Q: What does LAK on r2SCAN geometries give for a Zn atom (bonded to 4 O; 3.26 Å from the defect) at interstitial H (charge -1; as a hydroxyl; nearest metals In at 2.2 Å, Zn at 2.3 Å, Zn at 2.3 Å, Zn at 2.5 Å and Zn at 2.8 Å) in a-InZnO (In:Zn = 1:1) (remark: such values missed their lab check; a learned potential made the glass; it may ionize in a larger cell; metals trap two of the electrons, and in HSE06 such forms are almost never as stable as charge +1)?
A: The ⁶⁷Zn NMR quadrupolar coupling parameter C_Q is 22.5 MHz.

Task: estimate the HISS result for Fe incorporated on the Ga sublattice neighboring the N self-interstitial in gallium(III) nitride (total spin moment of 4 μB in the +2 charge state and 3 μB in the +1 charge state) (remark: may be a broken-symmetry spin state).
Answer: configuration coordinate displacement ΔQ for the +2/+1 transition 3.17 amu^½ Å and largest atomic displacement between the +2 and +1 charge states 0.30 Å

Task: estimate the r2SCAN+rVV10 result for the reaction Cl* + H* → HCl(g) (recombinative desorption) at two top atoms that face each other across a trough (Al-Cl and As-H) on otherwise clean AlAs(110) (1.36 nm² cell) (remark: this method missed its lab check on barriers; no saddle was found).
Answer: activation energy 1.53 eV

Q: What does r2SCAN+rVV10 give for a single chlorine adatom on a free-standing 2H-WSe2 monolayer compressed biaxially by 2% (remark: not checked against measurements)?
A: The E^f[D^0] with Cl2(g) as the reservoir is 0.33 eV.

Task: estimate the LAK ΔSCF on r2SCAN geometries result for a Zn atom (neighbours O at 1.82, 1.88 and 1.94 Å; nearest metal Ga at 2.72 Å; 3.38 Å from the defect) at an O vacancy (charge +2; the missing O was bonded to 1 In, 1 Ga and 2 Zn; nearest metals Ga at 2.5 Å, In at 2.6 Å, Zn at 2.6 Å, Zn at 3.4 Å and Ga at 3.5 Å) in amorphous oxide with a metal composition of In:Ga:Zn = 1:2:1 (remark: not checked against measurements; a learned potential made the glass; without the cell's charged background, about 0.2 eV higher per unit of positive charge).
Answer: ΔEB(Zn 2p) with respect to the pristine-film Zn average 1.10 eV

Q: What does HISS give for the divacancy in carbon [Fd-3m] (total spin moment of 0 μB in the +2 charge state and 1 μB in the +1 charge state) (remark: such barriers missed their lab check, and real ones can be far lower)?
A: The ΔEb for hole capture, q = +1 (classical, from potential energy curves along the configuration coordinate) is 0.01 eV and the activation barrier for capture of a hole at charge +1, Marcus model is 0.01 eV.

Q: What does LAK on r2SCAN geometries give for an O atom (bonded to 1 In, 1 Ga and 1 Zn; 1.63 Å from the defect) at interstitial H (charge +1; as a hydroxyl; nearest metals Ga at 2.6 Å, Zn at 2.6 Å, In at 2.7 Å, In at 2.7 Å and In at 2.7 Å) in amorphous oxide with a metal composition of In:Ga:Zn = 2:3:1 (remark: such values missed their lab check; a learned potential made the glass; the structure isn't a minimum in HSE06; includes a lasting rearrangement of the glass)?
A: The ¹⁷O quadrupolar coupling constant C_Q is -4.21 MHz.

Task: estimate the r2SCAN+rVV10 with HSE06 band edges result for Sn on S's site in Ge4Se3S [P-1] (an ordered alloy, in the growth that favours it most, with chemical potentials relative to the elements of -0.47 eV for Sn and -0.6 eV for S) (remark: not checked against measurements).
Answer: E_f(q = +4, EF = E_VBM) 1.38 eV, E_f(q = +3, EF = E_VBM) 1.54 eV, E_f(q = +2, EF = E_VBM) 1.65 eV, E_f(q = +1, EF = E_VBM) 2.07 eV and E_f(q = 0, EF = E_VBM) 2.23 eV